Calculated properties

Crystal, Space group, System, Theory, Remark, Result
Ba2Mg3Zn, R-3m, "In_{Mg}, 1/12 substitution", r²SCAN+SOC, -, DOS within ~0.4 eV of EF 0.829 states/eV per atom
KTlS (100), P21/m, thickness t = 22.2 Å, PBEsol, -, surface energy per unit area 0.2 J m-2
Cs2NaVF6, R-3m, "Va_{F}^0 (site 1 of 2), 40-atom simulation cell", HSE06, doubtful, calculated widest DOS gap near the Fermi level EF 2.550 eV
Fe3PdPtNi2, P-1, -, PBEsol+DMFT, -, largest paramagnetic-state d-shell local moment at long times 2.453 μ_B; maximum instantaneous local moment of a d shell 2.722 μ_B
MgZr2In, P4/mmm, "Pb_{Mg}, 1/8 substitution", r2SCAN, -, ΔE_sub -0.4 eV
LiNbO2 (11-20), R3m, thickness t = 7.2 Å, HSE06, -, average nearest-neighbor distance ⟨dNN⟩ 1.980 Å; slab thickness d between the centres of the outermost atoms 5.689 Å; minimum distance between any two atoms 1.892 Å
Ba2PtInO6, Fm-3m, -, r²SCAN-L, -, DOS within ~0.4 eV of EF 0.582 states/eV per atom
ε-InSe, P-6m2, "Mo substituting for Se (site 1 of 2), 1 in 16", PBEsol+DMFT, -, largest paramagnetic-state d-shell local moment at long times 3.707 μ_B; maximum instantaneous local moment of a d shell 3.867 μ_B
Cs2TlSb, P21/m, -, PET-MAD-S 1.6 (machine-learned potential), -, volume 49 A^3/atom
SrB2MnO6, R-3, "Vac_{O}^0, 40-atom simulation cell", r2SCAN, -, average outward relaxation of the first-neighbor shell around the defect 0.900 Å; maximum atomic displacement in the host lattice 1.017 Å
Mn3FeB2C2, Pm, -, r²SCAN+SOC, -, DOS within ~0.4 eV of EF 0.360 states/eV per atom; largest local magnetic moment (spin contribution) 3.139 μ_B; highest atom-resolved orbital moment mL in absolute value 0.042 μ_B
InGa7, I4/mmm, -, PBEsol, -, DOS within ~0.4 eV of EF 0.397 states/eV per atom; polycrystalline shear modulus in the Voigt-Reuss-Hill approximation 10.71 GPa; Young's modulus (Voigt–Reuss–Hill average) 30.23 GPa; C11 88.43 GPa; C12 27.29 GPa; C13 53.50 GPa
Zr2NiAsP, P63/mmc, -, HSE12, -, calculated band gap 0.0 eV
SnCoGe (110), F-43m, thickness t = 18.7 Å, HSE06, -, DOS within ~0.2 eV of EF 0.403 states/eV per atom
Nb2W2S3Se5, Pm, "As_{Se} (site 1 of 5), 1/10 substitution", r2SCAN, -, DOS within ~0.4 eV of EF 0.427 states/eV per atom
Cs2BiF6 (111), Fm-3m, thickness t = 5.4 Å, HSEsol, -, work function φ 5.8 eV